According to PBEsol, Sn_B in wurtzite BP (space group P6₃mc) (1-in-36 replacement) has a calculated widest gap near the Fermi level of 0.759 eV and a calculated gap between filled and empty levels of 0.000 eV. When undoped BP (zinc blende, F-43m) is measured, the band gap is 2.0 eV.
At the HSE06 level, In_Sn (next to 3 S and 3 Te) in monoclinic SnGe₂STe₂ (space group Pm) (1-in-4 replacement) shows a calculated widest gap near the Fermi level of 0.881 eV and a calculated gap between filled and empty levels of 0.000 eV.